Simulation summary

According to GAM, MgHf3N4 (Pm-3m) (+3.6% shear strain between [001] and [110]) has a DOS within ~0.2 eV of E_F of 0.156 states/eV per atom, an E(ε) − E(0) of 7.178 meV atom⁻¹ and a σ_shear of 5.621 GPa.
At the r2SCAN meta-GGA level, orthorhombic TiTaNbMo₃ (Cmm2, No. 35) shows a DOS within ~0.2 eV of E_F of 0.914 states/eV per atom, an intraband plasma frequency ω_p (isotropic average) of 6.488 eV and a directionally averaged resistivity–mean free path product of 7.259 10⁻¹⁶ Ω m².